formula, case, theory, remark, lower limit of log10 of the uptake rate on TiN(100) over that on SiO₂ at 150 °C, lower limit of log10 of the uptake rate on TiN(100) over that on SiO₂ at 250 °C, upper limit of the base-10 logarithm of the uptake rate on TiN(100) relative to SiO₂ at 150 °C, upper limit of the base-10 logarithm of the uptake rate on TiN(100) relative to SiO₂ at 250 °C
pristine TiN(100) against an amorphous SiO₂ surface carrying 4.1 OH groups per nm², "initial uptake of tricarbonyl(trimethylenemethane)ruthenium after the inhibitor (dimethylamino)trimethylsilane (100 Pa; a full layer wherever it stays), precursor at 10 Pa", transition-state theory on r2SCAN+rVV10 (no better than guessing on published processes), "this method missed its lab check on sticking probabilities; first steps on ideal surfaces, not a film's selectivity; one patch of a glass that a learned potential made; the limits are for a further step that takes 1 s or no time; the reference surface relaxed to a lower form; the slab has a lower form; this approach missed its lab check on selectivity; uptake on SiO2 is rough", 33.4, 24.9, 37.0, 33.4